DFT results

According to PW91, substitutional titanium on the bismuth site in LuBi$_2$O$_4$Cl (P4/mmm) (25% Ti-doped) has a computed widest DOS gap near the Fermi level E$_F$ of 1.323 eV and a computed gap between the highest occupied and lowest unoccupied levels of 0.170 eV.
At the SCAN level, the (100) In$_4$AlP$_2$As$_3$ surface (C2) (slab thickness = 14.0 Å) shows a valence band maximum below the vacuum level of 4.6 eV.
At the r2SCAN meta-GGA level, Ir substituting for Nb in rhombohedral KNbO3 (R3m) (1 in 9) shows a computed widest DOS gap near the Fermi level E$_F$ of 1.403 eV and a computed gap between the highest occupied and lowest unoccupied levels of 0.000 eV.
According to DFT (PBEsol), the (001) CoFe surface (Imma) (slab thickness = 11.9 Å) has an electronic DOS in a window of about ±0.2 eV centered on the Fermi energy of 0.780 states/eV per atom, a spin polarization ratio near the Fermi energy of -54.51 % and a maximum local spin moment of 2.823 μB.
At the r2SCAN meta-GGA level, tungsten digermanide (WGe$_2$) (I4/mmm) shows an electronic DOS in a window of about ±0.2 eV centered on the Fermi energy of 0.208 states/eV per atom and an average band velocity magnitude at E$_F$ of 4.724 10⁵ m/s.
According to HSE06@PBE, a 2D slab of Al$_2$SeS has an electron affinity (EA) of 3.7 eV.
According to HSE06 hybrid DFT, substitutional selenium on the arsenic site in zinc-blende aluminum arsenide (F$\bar{4}$3m) (1-in-16 replacement) (remark: doubtful) has a net magnetic moment of the simulation cell (spin only) of 0.000 μB and a maximum local spin moment of 0.000 μB.
At the DFT (PBE) level, a neutral tantalum vacancy (site 1 of 2) in MgHfTa$_2$O$_8$ (C2) (24 atoms per supercell) shows an average outward relaxation of the first-neighbor shell around the defect of 0.374 Å and a displacement d$_{max}$ of the most displaced host atom of 0.457 Å.
At the PET-OMat-S (machine-learned potential) level, Sb$_2$MnFeO$_6$ (R3) (remark: not the ground state) shows an atomic volume of 14 Å^3/atom.
According to DFT (PBEsol), a neutral silicon vacancy (site 2 of 3) in Ge$_3$Si$_3$N$_8$ (Pm) (28 atoms per supercell) (remark: doubtful: the moment doesn't fit the electron count, so bands are partly filled on this k-mesh) has a net magnetic moment of the simulation cell (spin only) of 3.152 μB and a maximum local spin moment of 0.624 μB.
At the DFT (PBEsol) level, the (10$\bar{1}$0) wurtzite gallium antimonide surface (P6$_3$mc) (slab thickness = 3.7 Å) shows a surface formation energy of 0.4 J/m².
At the PET-OMAD-S (machine-learned potential) level, AgAuHg$_2$Te$_2$I$_2$ (Pmc2$_1$) shows a bulk modulus B of 24 GPa.